DFT results

| compound | symmetry | case | theory | remark | result |
|---|---|---|---|---|---|
| La2PtAs2 | P63/mmc | biaxial ε∥ = +3%, (0001) plane | LDA | - | calculated bandgap 0.00 eV |
| BaMgBi2 | I4/mmm | - | HSE06 | - | mean atomic volume 34.4 Å³ per atom |
| Mg2MoO5 | C2 | - | HSE06 | - | mean atomic volume 12.0 Å³ per atom |
| Fe3CoPt4Ni4 | Pmm2 | - | EAM (force field) | - | VRH shear modulus G 51.22 GPa; aggregate Young's modulus Y (VRH) 141.1 GPa; ν (Hill average) 0.378; polycrystalline longitudinal sound velocity 4.273 km/s; aggregate shear-wave velocity VS 1.894 km/s; θD^el 277.7 K |
| U2Ni2In | P4/mbm | biaxial ε∥ = +2.4%, (001) plane | r2SCAN+SOC | - | net magnetic moment μ 0.73 μB per atom |
| Cs4CrSnBr12 | R-3m | - | MACE-MPA-0 (machine-learned potential) | - | VRH shear modulus G 4.71 GPa; aggregate Young's modulus Y (VRH) 11.80 GPa; elastic stiffness c11 15.91 GPa; elastic stiffness c12 6.13 GPa; elastic stiffness c13 3.83 GPa; elastic stiffness c33 13.08 GPa |
| TaAsTe | P4/nmm | - | MACE-MPA-0 (machine-learned potential) | - | formation energy from the elements -0.22 eV atom⁻¹ |
| W5Ta | P4/mmm | biaxial ε∥ = -1%, (001) plane | PBEsol | - | mean atomic volume 15.8 Å³ per atom |
| KAgO2 | Cmcm | - | HLE17 | - | calculated Eg^dir 1.574 eV |
| CoAlGe | I-4m2 | - | PBEsol | - | density of states within about 0.4 eV of the Fermi energy 0.665 states/eV per atom; ΔE vs. P4/nmm order -44.20 meV atom⁻¹ |
| TaW6Co | P4/mmm | in the unit cell of TaW6Mo | BLYP | - | density of states within about 0.2 eV of the Fermi energy 0.738 states/eV per atom; electron spin polarization in an energy window around EF -16.34 %; largest local spin magnetic moment μ_spin 1.278 Bohr magnetons |
| SrPtAg4 | P-6m2 | - | TM | - | formation energy from the elements -0.19 eV atom⁻¹ |
| Mn2CrGeS6 | R3 | +4.5% uniaxial strain along [0001], other dimensions held | PBEsol | - | net magnetic moment μ 0.68 μB per atom |
| PdSi2 | C2/m | - | OFR2 | - | mean atomic volume 15.5 Å³ per atom |
| Fe6Sc2N | P4/mmm | - | HSE06 | - | calculated bandgap 0.00 eV |
| BaMgAgGa | R3m | at 3 GPa | CHGNet 0.3.0 (machine-learned potential) | - | mean atomic volume 26.1 Å³ per atom |
| Cu5Ag5Sn2 | Pmmm | - | PBEsol | - | formation energy from the elements 0.03 eV atom⁻¹ |
| Cr3C2 | Cmcm | - | PBEsol | - | density of states within about 0.2 eV of the Fermi energy 0.703 states/eV per atom |
| TiMoTaSe6 | P3m1 | - | r2SCAN+rVV10 | - | formation energy from the elements -0.89 eV atom⁻¹ |
| Al2Ga2BP5 | R3m | R3m configuration, 0% heteroatomic pairs | BEEF-vdW | doubtful: it includes the strain energy of another functional's geometry | energy relative to the R3m ordering with 43% unlike pairs 0.806 meV atom⁻¹ |
| pyrite-type GeN2 | - | biaxial ε∥ = +1%, (001) plane | MS2 | - | mean atomic volume 8.8 Å³ per atom |
| Hg5Se4Te | Immm | - | AM05 | - | calculated bandgap 0.00 eV |
| InAlS2 | R-3m | - | r2SCAN | - | elastic stiffness c33 121.2 GPa; elastic stiffness c44 12.85 GPa; ν (Hill average) 0.326; polycrystalline longitudinal sound velocity 4.772 km/s; aggregate shear-wave velocity VS 2.426 km/s; θD^el 296.3 K |
| Zn2LaAuTe4 | P2/m | at 4 GPa | r2SCAN | doubtful: the cells may differ in a second way, such as a distortion that only some of them made, so their differences needn't come from the stated change | maximum first-shell Zn–neighbour separation r_max 2.909 Å; ΔV/V -6.880 % |
| SnSi5 | C222 | in the unit cell of GeSi5 | PBEsol0 | - | calculated bandgap 1.26 eV |
| AuSb3O6 | P2/m | at 5 GPa | PBEsol | doubtful | hole effective mass mh* harmonically averaged over directions 2.772 m₀ |
| InNiF6 | R-3 | spins ferromagnetic | LDA | - | density of states within about 0.4 eV of the Fermi energy 0.344 states/eV per atom; electron spin polarization in an energy window around EF 81.75 %; largest local spin magnetic moment μ_spin 0.768 Bohr magnetons |
| Zr4Pt7Ge6 | Im-3m | - | SCAN | doubtful: it includes the strain energy of another functional's geometry | formation energy from the elements -0.89 eV atom⁻¹ |
| Ca2VO4 | Pbam | FM spin arrangement | HSE06 | - | largest local spin magnetic moment μ_spin 1.010 Bohr magnetons |
| Cd3Mg2Se5 | Imm2 | - | PBEsol | - | compression modulus 50 GPa |
| BaHfNb2O8 | P-3m1 | - | r2SCAN | - | θD^el 287.4 K |
| Ta3TiW2C3 | P3m1 | - | PBEsol | - | density of states within about 0.2 eV of the Fermi energy 0.485 states/eV per atom |